First-principles data

Calculations on Al replacing As in alpha-As2Te3 [C2/m] (on the 4i site with 6 Te neighbours at a mean 2.88 Å) with DFT-HSE06 yield a nearest-neighbor Al-Te distance (charge state 0) of 2.71 Å and an Al dopant offset from the lattice site at q = 0 of 0.07 Å.

With B2GP-PLYP-D3(BJ)//ωB97X-D3(BJ), we obtain for the gas-phase ion-pair formation e⁻ + ZnMe(nPr) → Zn(nPr)⁺ + CH3⁻ + e⁻ (remark: not checked against measurements) a minimum energy thermochemically required for the reaction at 0 K of 9.84 eV.

With DFT-r2SCAN, we obtain for a Zn atom (bonded to 4 O; 3.35 Å from the defect) at interstitial H (charge -1; as H on metal; nearest metals Zn at 1.7 Å, In at 2.1 Å, Zn at 2.9 Å, Ga at 3.0 Å and In at 3.2 Å) in InGaZnO4 with an amorphous structure (remark: such values missed their lab check; a learned potential made the glass; usually not the lowest form at this charge; includes a lasting rearrangement of the glass) a C_Q(⁶⁷Zn) of 20.7 MHz and a quadrupole asymmetry parameter η of 0.45.

With HSE06 ΔSCF on r2SCAN geometries, we obtain for an Al self-interstitial in α-Al2O3 (charge -1, atom: O with 4 Al at 1.82 to 2.33 Å, 3.3 Å from the defect) (remark: such values missed their lab check) an O 1s binding energy shift with respect to the pristine bulk of -1.02 eV.